Computed values

| compound | symmetry | case | theory | result |
|---|---|---|---|---|
| Zn4Fe2O7 | P2_1/m | - | r2SCAN+U | shear modulus 22 GPa; Young's modulus 56 GPa |
| LaTh3CN3 | Pm-3m | - | HSEsol | energy of formation -1.36 eV per atom |
| ZnAlAsS | Pmn2_1 | - | DFT (r2SCAN) | density 3.91 g/cm³; energy above competing phases 1 meV/atom |
| PbCu2O2 | C2/c | N on O's site | r2SCAN, against HSE06's band edges | defect's donor level, below the conduction-band bottom 0.94 eV; dopant acceptor level above the valence-band top 0.86 eV; defect's deepest level, from the nearer band edge 0.73 eV |
| Sc2B2Bi | P-6m2 | - | DFT (r2SCAN) | net moment 0.00 μB per atom |
| ScTa3N6 | C2/m | - | DFT (r2SCAN) | density 8.26 g/cm³; energy above competing phases 104 meV/atom; cohesive energy 7.01 eV/atom |
| NbFeSb (niobium iron antimonide) | P-62m | - | DFT (r2SCAN) | net moment 0.00 μB per atom |
| Ta4Tc | I4/m | - | DFT (r2SCAN) | volume 17.2 Å³ per atom |
| CuPd(HCO3)(NO3)3 | P2_1 | (100) face | r2SCAN+rVV10 | adsorption energy of H2O by the try's functional -0.64 eV |
| Ta2PtSe7 | C2/m | (201) face | r2SCAN+rVV10 | work function 5.43 eV |
| CdInO(OH)2F | Cm | - | hybrid DFT (HSE06) | theoretical band gap 2.77 eV |
| MnSnO4 | P2_1/c | - | r2SCAN+rVV10 | density 6.23 g/cm³; energy above competing phases 54 meV/atom; cohesive energy 4.99 eV/atom |
| CsVO2Cl2 | Pnma | - | G₀W₀@r2SCAN (with r2SCAN's spin-orbit coupling added) | theoretical least direct gap by G0W0 with spin-orbit coupling 5.95 eV; theoretical excess of the least direct gap over the band gap by G0W0 with spin-orbit coupling 0.00 eV |
| Au2Si9O19 | Cmcm | - | hybrid DFT (HSE06) | energy of formation -2.59 eV per atom |
| Ti2OsAl | Fm-3m | - | DFT (r2SCAN) | bulk modulus 189 GPa |
| Mg2InAlO5 | R3m | - | DFT (r2SCAN) | net moment 0.00 μB per atom |